* O interstitial in an amorphous In-Ga mixed oxide (In:Ga = 2:1 by moles of metal), at a site where it rests at charge 0 as a peroxide ion, with O bonded to Ga at 1.98 Å, In at 2.30 Å, In at 2.32 Å, and O bonded to Ga at 2.13 Å, In at 2.13 Å: DFT-HSE06 (remark: a learned potential made the glass; not checked against measurements, and a related check on crystals missed; a single hole may be bound too weakly; one site in one model) effective correlation energy U -0.98 eV